r2SCAN meta-GGA run on β-potassium bismuth sulfide finished: density = 4.75 g/cm³, energy above competing phases = -68 meV/atom, cohesive energy = 3.19 eV/atom
r2SCAN meta-GGA run on K2PtTe (Cmcm) finished: density = 5.40 g/cm³, energy above competing phases = 157 meV/atom, cohesive energy = 3.18 eV/atom
r2SCAN+U run on manganese(II) carbonate (MnCO3) (P2/c) finished: density = 3.56 g/cm³, energy above competing phases = 35 meV/atom [experiment: MnCO3 (rhombohedral, R-3c): density 3.7 g/cm³ (single crystal)]
DFT (PBE) run on TlLu2SCl5 (P-1) finished: density = 4.24 g/cm³, energy above competing phases = -5 meV/atom, cohesive energy = 4.26 eV/atom